First-principles data

Task: estimate the r²SCAN+SOC result for Cs substituting for Ba in BaRh2Zn2 (I4/mmm) (1 in 5) (remark: doubtful: it includes the strain energy of another functional's geometry).
Answer: energy of substitution 2.44 eV

Task: estimate the hybrid DFT (HSE06) result for Ba substituting for La (14-fold site) in La5AgPb3 (P63/mcm) (1 in 20).
Answer: energy of substitution 0.42 eV

Task: estimate the LAK result for Sc substituting for Ca in 6R-CaSi2 (R-3m) (1 in 8) (remark: doubtful: it includes the strain energy of another functional's geometry).
Answer: energy of substitution 0.43 eV

Task: estimate the r²SCAN+SOC result for a P atom occupying a S lattice site (P_S) in monoclinic ordered Mg0.5Zn0.5S0.25Te0.75 (Pm, no. 6) (on 1 of 4 sublattice sites).
Answer: energy of substitution 2.41 eV

Q: What does r²SCAN+SOC give for an Ir atom occupying a Nb lattice site (Ir_Nb) in a sheet of PdNb2Te6 (on 1 of 6 sublattice sites) (remark: doubtful: it includes the strain energy of another functional's geometry)?
A: The energy of substitution is 1.93 eV.

Q: What does hybrid DFT (HSE06) give for a Zr atom occupying a Cd lattice site (Zr_Cd) in B1 CdSe (on 1 of 27 sublattice sites)?
A: The energy of substitution is -2.09 eV.

Q: What does DFT (PBEsol) give for a Sn atom occupying a Ga lattice site (Sn_Ga) in orthorhombic GaVO4 (Cmcm, no. 63) (on 1 of 6 sublattice sites)?
A: The energy of substitution is 1.62 eV.

Task: estimate the DFT (PBEsol) result for a Bi atom occupying an Y lattice site (Bi_Y) in rhombohedral YZrHCl (R3m, no. 160) (on 1 of 7 sublattice sites).
Answer: energy of substitution -1.12 eV